Formula & Symmetry & Case & Functional & Net spin moment of the cell [μB] & Largest spin moment on one atom [μB] \\
\hline
NiRe2O8 & P-3m1 & Mo substituting for Re, 1 in 6 & rVV10 & 7 & 1.720 \\